DFT results

| crystal | symmetry | case | theory | remark | result | experiment |
|---|---|---|---|---|---|---|
| Ir3Li | P4/mmm, tetragonal | using the Ir3Zn cell parameters | vdW-DF-cx | doubtful | density of states within about 0.2 eV of the Fermi level 0.706 states/eV per atom | - |
| Ba2InO3F | P4/nmm, tetragonal | - | HISS | - | theoretical smallest direct gap 5.525 eV | - |
| Se | P3221, trigonal | - | r2SCAN+D3(BJ) | - | density 4.602 g/cm³; mean distance to the nearest neighbour 2.352 Å; lattice constant a 7.804 Å; lattice constant c 4.862 Å; shortest distance from Se to another atom 2.346 Å | Se (phase not stated): density 4.81 g/cm³ (printed as specific gravity) |
| Ti2Ni | I4/mmm, tetragonal | biaxially strained by -1.2% in the (001) plane | HSE | - | lowest optical phonon at the zone centre (negative if imaginary) 171.4 cm⁻¹ | - |
| Ta2Pd | P4/nmm, tetragonal | - | r²SCAN | - | lattice constant a 3.287 Å; lattice constant c 9.391 Å; density 15.33 g/cm³; mean distance to the nearest neighbour 2.750 Å | - |
| CaAgSi3 | I4mm, tetragonal | - | HSE | - | density of states within about 0.2 eV of the Fermi level 0.187 states/eV per atom | - |
| VMnAl2 | F-43m, cubic | [110] axis strained uniaxially by -3% | HISS | - | volume 12.5 Å³ per atom | - |
| KLiBe2Sb2 | P-3m1, trigonal | - | MS0 | - | theoretical band gap 1.42 eV | - |